Calculated properties

## tetragonal ZnIn$_2$GeN$_4$(100) surface [I$\bar{4}$2m], film thickness 4.8 Å
HISS results
computed smallest direct gap: 0.235 eV

## tetragonal YNbO4 [I41/a], (101) surface, 4.7 Å film
r²SCAN results
CBM depth below vacuum: 1.76 eV

## Au3SbBi2 [Cmcm]
PBEsol results
Debye temperature from elastic wave velocities: 146.5 K

## rhombohedral Sr$_3$InRhO$_6$ [R$\bar{3}$c]
r²SCAN results
length of lattice vector a: 9.632 Å
c-axis lattice parameter: 11.43 Å

## indium(II) selenide (InSe), 2D form
vdW-DF-C09 results
electron band mass: 0.18 m₀

## BSF [Amm2]
r²SCAN+D3(BJ) results
length of lattice vector a: 2.974 Å
unit cell dimension b: 6.373 Å
c-axis lattice parameter: 5.462 Å

## Pt4B [R-3m], (0001) surface, 10.5 Å film
vdW-DF3-opt2 results
electronic DOS in a window of about ±0.2 eV centered on the Fermi energy: 0.729 states/eV per atom

## KHS [Cmcm], (100) surface, 9.3 Å film
HSE06 results
computed smallest direct gap: 4.191 eV

## Ni2Ag2In5Bi [P3m1], (11-20) surface, 6.8 Å film
HSE06 results
computed energy gap: 0.00 eV

## MgBe3C4N8 [I222]
r²SCAN results
remark: doubtful
harmonic mean of the directional hole effective masses: 0.959 m₀

## monoclinic calcium wolframate (CaWO$_4$) [C2/c], Zn on the W site ($\mathrm{Zn_{W}}$), 1 of 4 replaced
PBEsol results
substitution energy E$_{sub}$: 11.77 eV

## trigonal Ti$_4$In$_2$CO [P$\bar{3}$m1]
r²SCAN results
electronic DOS in a window of about ±0.4 eV centered on the Fermi energy: 0.530 states/eV per atom

## monoclinic MnZrS$_3$ [P2$_1$/m]
PBEsol+DMFT results
largest lasting magnetic moment of any d shell in the paramagnetic regime: 4.361 μB
maximum short-time (τ = 0) d-shell moment: 4.419 μB

## tetragonal Ca$_2$IrSn$_8$ [P4/mmm]
r²SCAN results
electronic DOS in a window of about ±0.4 eV centered on the Fermi energy: 0.363 states/eV per atom

## monoclinic HfZrCoAs [P2$_1$/m]
PBEsol results
lowest zone-centre optic mode frequency (negative when imaginary): 96.63 1/cm

## tetragonal VMo$_4$GeSi$_2$(101) surface [I4/mcm], film thickness 4.3 Å
BLYP results
remark: doubtful: it includes the strain energy of another functional's geometry
surface formation energy: 1.34 J/m²